Task: estimate the DFT-r2SCAN result for Pd3Al2Ge4 [I4/mcm].
Answer: energy of formation -0.23 eV/atom

Q: What does DFT-r2SCAN give for LiLuCu2P2 [P-3m1]?
A: The volume is 14.6 Å³/atom.

Q: What does DFT-r2SCAN give for BaAgCuGeS4 [I-4]?
A: The volume is 22.5 Å³/atom.

Task: estimate the DFT-r2SCAN result for barium fluoride [P-3m1].
Answer: electronic permittivity 2.33
Experiment gives BaF2 (Fm-3m) an electronic permittivity of 2.09.

Q: What does a thermal average over PBEsol's bands (fitted to HSE06's) give for K2LiP [Cmcm]?
A: The electrons' conductivity mass is 0.24 mₑ.

Task: estimate the r²SCAN+rVV10, for the best-conducting or the mean polarisation result for Ca2HgN [P63/mmc] (remark: above a zero of ε1 at 2.56 eV that is too damped to count).
Answer: energy of the lowest plasmon for the best-conducting or the mean polarisation 10.87 eV

Q: What does r²SCAN+rVV10 give for MgTiRhGa [F-43m]?
A: The lowest optical vibration at Γ is 171 cm⁻¹ and the highest vibration at Γ, with the longitudinal shift is 346 cm⁻¹.

Q: What does r²SCAN+rVV10 give for Ca2Si2I [R-3m]?
A: The energy of formation is -0.85 eV/atom.

Q: What does r²SCAN+rVV10 give for AuZrTe5 [Cmcm]?
A: The net moment is 0.00 μB/atom.

Task: estimate the PBEsol+DMFT at 600 K, paramagnetic result for InCrO3 [R-3] (double counting: following, kelvin: 600).
Answer: paramagnet's gap by DMFT 2.8 eV, paramagnet's largest lasting local moment along one axis by DMFT 2.9 μB and largest instantaneous local moment along one axis by DMFT 3.07 μB

Task: estimate the DFT-r2SCAN result for CaBeC [P63/mmc].
Answer: density 2.74 g/cm³, energy above competing phases 221 meV/atom and cohesive energy 4.50 eV/atom

Task: estimate the DFT-r2SCAN result for rubidium hydrogen selenide [P63mc].
Answer: density 2.93 g/cm³, energy above competing phases 26 meV/atom and cohesive energy 2.67 eV/atom

Q: What does DFT-PBEsol give for Li2SO4·H2O [P1]?
A: The net moment is 0.00 μB/atom.

Q: What does r²SCAN, from the optical spectrum give for Sr3In [Fm-3m]?
A: The plasma energy of the free electrons is 2.81 eV.

Q: What does r²SCAN+D4 give for rhombohedral Bi2Te3 [R-3m]?
A: The density is 7.50 g/cm³ and the energy above competing phases is -64 meV/atom.
Experiment gives Bi2Te3 (R-3m) a density of 7.809 g/cm³ (X-ray density, powder XRD).

Task: estimate the r²SCAN+rVV10, for the best-conducting or the mean polarisation result for CsCl-type LiHg [Pm-3m].
Answer: energy of the lowest plasmon for the best-conducting or the mean polarisation 5.99 eV